DFT results

- Hf1 N4 Ti1 Zr2 (No. 99), (110)-oriented surface, slab thickness = 6.7 Å: HSE06 (remark: doubtful: it includes the strain energy of another functional's geometry) E_surf 1.44 J m⁻²
- Ag1 Pd2 Sn1 (No. 225), (110)-oriented surface, slab thickness = 6.8 Å: r²SCAN+SOC E_surf 1.05 J m⁻²
- 2H-BaNiO₃, (11-20)-oriented surface, slab thickness = 11.2 Å: vdW-DF2 (remark: doubtful: it includes the strain energy of another functional's geometry) E_surf 1.10 J m⁻²
- CaPtAl4 (Cmcm), (110) surface, 4.0 Å film: HISS (remark: doubtful: it includes the strain energy of another functional's geometry) E_surf 1.34 J m⁻²
- As1 P1 Sr2 Zn1 (No. 11), (100)-oriented surface, slab thickness = 21.1 Å: HISS (remark: doubtful: it includes the strain energy of another functional's geometry) E_surf 0.40 J m⁻²
- C1 Ge1 Si1 (No. 119), (100)-oriented surface, slab thickness = 8.3 Å: HSE06 (remark: doubtful: it includes the strain energy of another functional's geometry) E_surf 1.48 J m⁻²
- S2 Se1 Te2 Zn5 (No. 8), (010)-oriented surface, slab thickness = 6.0 Å: HSE06 E_surf 0.34 J m⁻²
- Cd2 Mg2 S3 Se1 (No. 8), (010)-oriented surface, slab thickness = 8.2 Å: r2SCAN E_surf 0.48 J m⁻²
- Al3 Co1 Rh2 (No. 123), (101)-oriented surface, slab thickness = 11.1 Å: PBEsol E_surf 2.73 J m⁻²
- Ni1 Se2 (No. 141), (110)-oriented surface, slab thickness = 9.7 Å: PBEsol E_surf 0.48 J m⁻²
- Cu2 S2 Se1 Si1 (No. 44), (010)-oriented surface, slab thickness = 5.5 Å: r2SCAN E_surf 0.39 J m⁻²
- Co1 Pt2 W1 (No. 139), (100)-oriented surface, slab thickness = 5.7 Å: MACE-MPA-0 (machine-learned potential) E_surf 2.32 J m⁻²